First-principles data

crystal, system, functional, remark, result
uncovered MgO (100) crystal face, "etch step *MgBr + HBr(g) → *MgBr-Br + H (on 1 O) (HBr splitting its H-Br bond; once the site has reacted with 1 HBr), simulation cell of 1.41 nm²", RPBE//r²SCAN+rVV10, not checked against measurements; a barrierless path may exist; a lower path may exist; the product isn't quite the equation's, reverse energy barrier ΔE‡ relative to an intermediate 0.73 eV
O vacancy near where Al2O3 meets the cation-terminated (001) face of In0.5Ga0.5As, "0.1 Å into the In0.5Ga0.5As from interface 1, the upper cation-terminated (001) face of In0.5Ga0.5As against Al2O3, total charge +2, reaction: H in the O vacancy + H on a nearby anion → the vacancy + H2", HISS, one path at one site in one model; the products have a lower arrangement; not checked against measurements, reverse barrier 0.21 eV; reaction energy (negative = exothermic) 1.46 eV
Al(111) with 3.6×10¹⁴ I/cm² on its terrace, "etch step *AlI + *I → AlI2(g) (the Al is an adatom, and takes I from the terrace), surface area of 1.10 nm² per cell", RPBE//r²SCAN+rVV10, not checked against measurements; another form of the site takes a further ligand with no barrier; other bonds change too; the saddle may be that of another motion, energy barrier of the back reaction from the adsorbed products 0.25 eV
clean (0001) surface of Ru, "reaction Ta(NMe2)5 → Ta(NMe2)4* + NMe2* (dissociative adsorption), A = 1.01 nm² per surface cell", RPBE//r²SCAN+rVV10, r2SCAN+rVV10 missed its lab check on barriers; crowded by its periodic images; other bonds change too, reverse barrier 0.63 eV
an O vacancy near the interface of amorphous Al2O3 on amorphous InGaZn4O7, "6.4 Å into the amorphous InGaZn4O7 from interface 1, total charge +2, reaction: H in the O vacancy + H on a nearby anion → the vacancy + H2", HISS, one path at one site in one model; the end is hardly a minimum; the products have a lower arrangement; not checked against measurements, reverse barrier 0.02 eV; reaction energy (negative = exothermic) 1.29 eV
clean stepped Si(001)-2×1 with rebonded SB steps, "reaction SiH4(g) → SiH3* + H* (dissociative adsorption) at two neighbouring rebonded atoms at a step's foot (bare Si and bare Si), A = 4.73 nm² per surface cell", HSE06-D3(BJ)//r²SCAN+rVV10, "r2SCAN+rVV10 missed its lab check on barriers; a structure isn't fully relaxed; the steps were kept buckled, though a level form with spins is lower in some methods", reverse barrier 2.12 eV
bare β-Si3N4(0001), "reaction Hf(NMe2)4 → Hf(NMe2)3* + NMe2* (dissociative adsorption), A = 1.50 nm² per surface cell", rev-vdW-DF2//r²SCAN+rVV10, r2SCAN+rVV10 missed its lab check on barriers; a higher saddle may lie on the way; other bonds change too; the saddle may be that of another motion, reverse barrier 0.61 eV
host Al-O bond close to the interface of an amorphous Al2O3 film on amorphous In3GaZn2O8, "2.8 Å into the amorphous Al2O3 from interface 2, total charge 0, reaction: Al-O + H2 → Al-H + H-O", r²SCAN+rVV10, one path at one site in one model; the products have a lower arrangement; not checked against measurements, reverse barrier 0.06 eV; reaction energy (negative = exothermic) 0.56 eV
O vacancy near the interfaces of Hf0.5Zr0.5O2 over SiO2 on Si(001), "0.1 Å into the amorphous Hf0.5Zr0.5O2 from interface 2, the first interface of SiO2 with Hf0.5Zr0.5O2, total charge +1, reaction: H in the O vacancy → the vacancy + H on a nearby anion", HSE, one path at one site in one model; the products have a lower arrangement; not checked against measurements, reverse barrier 0.52 eV; reaction energy (negative = exothermic) 1.29 eV
host Si-O bond close to the interface of an amorphous SiO2 film on amorphous InGaZnO4, "0.1 Å into the amorphous InGaZnO4 from interface 2, total charge 0, reaction: Si-O + H2O → Si-OH + H-O", r²SCAN+rVV10, one path at one site in one model; the products have a lower arrangement; not checked against measurements, reverse barrier 0.99 eV; reaction energy (negative = exothermic) 0.58 eV
"In dangling-bond defect (two In–P back bonds, one In–O) in the interfacial region of HfO2 on In-terminated InP(001)", "0.9 Å into the InP from interface 2, the lower cation-terminated (001) face of InP against HfO2, total charge 0, reaction: In• + H2 → In-H + H", RPBE, "one path at one site in one model; the released atom ends up bonded, not free; not checked against measurements", reverse barrier 0.38 eV
α-cristobalite SiO2(101) with 4.9 single silanols per nm², "reaction O-Sn(NMe2)3* → O-SnH(NMe2)2* + MeN=CH2 (β-hydride elimination; following O-H* + Sn(NMe2)4 → O-Sn(NMe2)3* + HNMe2; the grafted Sn is bonded to one O of the surface), 1.63 nm² cell", RPBE//r²SCAN+rVV10, not checked against measurements; other bonds change too, reverse barrier height with respect to the products in their adsorbed state 1.51 eV
amorphous InGaZnO4 with 6.9 OH/nm², "reaction O-H* + O-SiMe2(NMe2)* → (O)2SiMe2* + HNMe2 (later ligand exchange; following O-H* + SiMe2(NMe2)2 → O-SiMe2(NMe2)* + HNMe2; the grafted Si is bonded to one O of the surface), A = 1.16 nm² per surface cell", r²SCAN+rVV10, this method missed its lab check on barriers; a higher saddle may lie on the way; may be largely strain; one patch of a glass that a learned potential made; other bonds change too; the saddle covers only part of the step, "reverse barrier height with respect to the products in their adsorbed state 0.34 eV; maximum uphill energy along the full pathway through desorption, from any state to any later one 1.19 eV"
O vacancy near the interface of monoclinic HfO2(001) on amorphous SiO2, "1.5 Å into the monoclinic HfO2 from interface 1, total charge 0, reaction: the O vacancy + H2 → 2 H on its cations", RPBE, one path at one site in one model; the H2 is bound to the site; a doubtful saddle; no saddle lies above both ends; not checked against measurements, reverse barrier 1.28 eV
clean Si(001)-2×1, "reaction BH3(g) → BH2* + H* (dissociative adsorption; BH2 goes to the As atom and H to the Si atom) at the two atoms of one dimer (bare Si and bare As), 2.36 nm² cell", rev-vdW-DF2//r²SCAN+rVV10, r2SCAN+rVV10 missed its lab check on barriers; a barrierless path may exist; a higher saddle may lie on the way; other bonds change too; the saddle may be that of another motion, reverse barrier 0.66 eV
an O vacancy near the interface of orthorhombic Hf0.5Zr0.5O2(100) on amorphous Al2O3, "0.0 Å into the amorphous Al2O3 from interface 1, total charge 0, reaction: among the atoms of the O vacancy + H2, a step that breaks Al-H and Al-H and forms Zr-H and Hf-H", RPBE, "one path at one site in one model; a more direct path may be much lower; a higher saddle may be missing; more than one step, with one saddle converged; the products have a lower arrangement; not checked against measurements", reverse barrier 0.83 eV